| Formula | Symmetry | System | Method | Result | observed |
|---|---|---|---|---|---|
| Hf2Zr2N3 | C2/m | (101) surface | r2SCAN+rVV10 | surface energy 2.00 J/m² | - |
| beta-Au7Ga2 | - | - | r²SCAN | density 16.32 g/cm³; energy above competing phases 27 meV/atom; cohesive energy 3.37 eV/atom; states at Fermi level 0.23 per eV per atom | - |
| Cr3B2(201) slab | P4/mbm, #127 | - | r²SCAN | work function 4.91 eV | - |
| hexagonal La2O3 | - | - | DD-r2SCANH with spin-orbit coupling | calculated band gap 6.05 eV | band gap 6.0 eV (approximate) |